Calculated properties

Er2Co2Tl (space group Cmmm) was studied in r2SCAN, where its formation energy equals -0.31 eV/atom.
NaLi3SiO4 (space group P1) was studied in r2SCAN, where its formation energy equals -2.47 eV/atom.
Within r2SCAN, Cu2 P2 Ti1 (space group P-3m1) is found to have a formation energy of -0.61 eV/atom.
Within r2SCAN, Ni1 Si1 Y1 (space group P4/nmm) is found to have a formation energy of -0.81 eV/atom.